DFT results

| formula | space group | case | functional | result |
|---|---|---|---|---|
| tin(II) oxide | #31 | -1.2% (010) biaxial strain | DFT-LDA | energy relative to the unstrained cell 1.449 meV/atom; mean in-plane stress, positive in tension -1.117 GPa |
| gold | - | uniaxial strain ∥ [001]: +0.8% | EAM (force field) | energy relative to the unstrained cell 0.174 meV/atom; uniaxial stress, positive in tension 0.437 GPa |
| TiVO$_{4}$ | #119 | +1.2% (110) biaxial strain | PET-OMat-S (machine-learned potential) | energy relative to the unstrained cell 2.152 meV/atom; mean in-plane stress, positive in tension 2.410 GPa |
| SrTaNb$_{2}$O$_{6}$ | #38 | uniaxial strain ∥ [001]: +1.6% | SevenNet-l3i5 (machine-learned potential) | energy relative to the unstrained cell 2.092 meV/atom; uniaxial stress, positive in tension 3.142 GPa |
| Sr$_{2}$TiNbO$_{6}$ | #123 | +0.8% (100) biaxial strain | CHGNet 0.3.0 (machine-learned potential) | energy relative to the unstrained cell 1.295 meV/atom; mean in-plane stress, positive in tension 1.933 GPa |
| B2NP | R3m | +2% biaxial strain in the (0001) plane | PET-MAD-S 1.6 (machine-learned potential) | energy relative to the unstrained cell 10.53 meV/atom; mean in-plane stress, positive in tension 9.286 GPa |
| Ga2AlPAs2 | I-4m2 | +3% biaxial strain in the (001) plane | r2SCAN meta-GGA | energy relative to the unstrained cell 15.09 meV/atom; mean in-plane stress, positive in tension 3.538 GPa |
| MgHg$_{3}$Zn$_{4}$S$_{8}$ | #6 | +2.25% uniaxial deformation along [100], cell otherwise fixed | SevenNet-0 (machine-learned potential) | energy relative to the unstrained cell 2.971 meV/atom; uniaxial stress, positive in tension 1.811 GPa |
| beta-quartz silicon(IV) oxide | - | +2% (0001) biaxial strain | Tersoff (force field) | energy relative to the unstrained cell 3.715 meV/atom; mean in-plane stress, positive in tension 2.095 GPa |
| h-boron nitride | #194 | -2.4% (0001) biaxial strain | r²SCAN+rVV10 | energy relative to the unstrained cell 38.94 meV/atom; mean in-plane stress, positive in tension -30.67 GPa |
| Ni$_{3}$Sn$_{3}$Sb | #8 | +1.5% (100) biaxial strain | PET-OMat-S (machine-learned potential) | energy relative to the unstrained cell 4.028 meV/atom; mean in-plane stress, positive in tension 2.245 GPa |
| Sn$_{2}$S$_{3}$Se | #156 | (0001)-plane biaxial strain: +2%, cell clamped out of plane | SevenNet-0+D3(BJ) (machine-learned potential) | energy relative to the unstrained cell 7.373 meV/atom; mean in-plane stress, positive in tension 2.474 GPa |
| MnCo$_{3}$ | #123 | -2% (001) biaxial strain | MACE-MPA-0 (machine-learned potential) | energy relative to the unstrained cell 3.053 meV/atom; mean in-plane stress, positive in tension -1.841 GPa |
| BaCeNCl$_{3}$ | #46 | +2.4% (001) biaxial strain | PET-OMat-S (machine-learned potential) | energy relative to the unstrained cell 5.193 meV/atom; mean in-plane stress, positive in tension 1.019 GPa |
| SnPbCd$_{2}$Zn$_{4}$Te$_{8}$ | #6 | +2.4% (010) biaxial strain | DFT (PBE) | energy relative to the unstrained cell 5.162 meV/atom; mean in-plane stress, positive in tension 1.069 GPa |
| Au$_{2}$BiScO$_{4}$ | #164 | +0.75% (0001) biaxial strain | AM05 | energy relative to the unstrained cell 0.836 meV/atom; mean in-plane stress, positive in tension 0.888 GPa |
| VTaSe4 | Cmmm | +1.5% uniaxial strain along [001], other dimensions held | CHGNet 0.3.0 (machine-learned potential) | energy relative to the unstrained cell 0.954 meV/atom; uniaxial stress, positive in tension 0.985 GPa |
| RuCoNi$_{2}$Al$_{4}$ | #166 | (0001)-plane biaxial strain: +1.6%, cell clamped out of plane | PET-OMat-S (machine-learned potential) | energy relative to the unstrained cell 7.749 meV/atom; mean in-plane stress, positive in tension 6.045 GPa |
| ScGaO$_{3}$ | #12 | +2.25% [001]/[010] shear strain | PET-OMat-S (machine-learned potential) | energy relative to the unstrained cell 1.096 meV/atom; shear stress 1.251 GPa |
| Ba$_{2}$TiSnO$_{6}$ | #123 | +1.5% (001) biaxial strain | PET-OMat-S (machine-learned potential) | energy relative to the unstrained cell 5.260 meV/atom; mean in-plane stress, positive in tension 3.927 GPa |
| GeBrI | - | ultrathin sheet, strained +1.5% along both in-plane axes | PET-OMat-S (machine-learned potential) | energy relative to the unstrained cell 2.041 meV/atom; mean in-plane stress, positive in tension 0.414 N/m |
| ZrSi2O6 | C222 | -1.2% biaxial strain in the (001) plane | DFT-LDA | energy relative to the unstrained cell 1.579 meV/atom; mean in-plane stress, positive in tension -1.120 GPa |
| HfTi$_{3}$N$_{4}$ | #12 | +1.5% (001) biaxial strain | GFN1-xTB (tight binding) | energy relative to the unstrained cell 5.560 meV/atom; mean in-plane stress, positive in tension 5.644 GPa |
| CoNiCu$_{2}$ | #25 | +1.5% uniaxial deformation along [001], cell otherwise fixed | PET-OMat-S (machine-learned potential) | energy relative to the unstrained cell 2.138 meV/atom; uniaxial stress, positive in tension 3.964 GPa |
| 4H-carborundum | #186 | +1.5% (0001) biaxial strain | DFT (PBEsol) | energy relative to the unstrained cell 8.347 meV/atom; mean in-plane stress, positive in tension 8.394 GPa |
| Ga7P3Sb4 | R3m | +2% uniaxial strain along [0001], other dimensions held | BLYP+D3(BJ) | energy relative to the unstrained cell 3.843 meV/atom; uniaxial stress, positive in tension 2.406 GPa |
| Ta2O5 | Cmmm | +0.75% biaxial strain in the (001) plane | DFT (PBE) | energy relative to the unstrained cell 2.458 meV/atom; mean in-plane stress, positive in tension 4.009 GPa |
| Gd$_{2}$CoGa$_{4}$Al$_{4}$ | #123 | +3.6% [110]/[001] shear strain | MACE-MPA-0 (machine-learned potential) | energy relative to the unstrained cell 4.475 meV/atom; shear stress 2.177 GPa |
| CdHg3Br8 | P-42m | +2% biaxial strain in the (001) plane, other dimensions held | PET-OMAD-S+D3(BJ) (machine-learned potential) | energy relative to the unstrained cell 3.370 meV/atom; mean in-plane stress, positive in tension 0.848 GPa |
| Li2Ni3Ga | R-3m | +2% biaxial strain in the (10-10) plane, other dimensions held | PET-OMat-S (machine-learned potential) | energy relative to the unstrained cell 7.293 meV/atom; mean in-plane stress, positive in tension 4.289 GPa |
| Co$_{3}$Ag | #47 | +1.5% (001) biaxial strain | EAM (force field) | energy relative to the unstrained cell 3.342 meV/atom; mean in-plane stress, positive in tension 2.781 GPa |
| ZrSiC$_{2}$ | #160 | +2.25% uniaxial deformation along [0001], cell otherwise fixed | DFT (PBEsol) | energy relative to the unstrained cell 7.267 meV/atom; uniaxial stress, positive in tension 7.724 GPa |